Within PBEsol ΔSCF on r2SCAN+rVV10 geometries, a surface Si atom (bonded to 3 Si, and to Hf of the adsorbate; 0.1 Å below the adsorbate-free surface's top heavy atom; one of 2 alike) beside intact adsorbed Hf(NEtMe)4 on pristine p(2×2)-reconstructed Si(100) with buckled dimers (θ = 0.42 nm⁻²) (remark: its lab check passed, but had no case like this) is found to have a binding energy E_b of the silicon 2p3/2 level with respect to the vacuum level of the surface without adsorbates (calibrated to one measured line) of 103.65 eV and a Si 2p3/2 relative binding energy (substrate line set to zero) of -0.69 eV.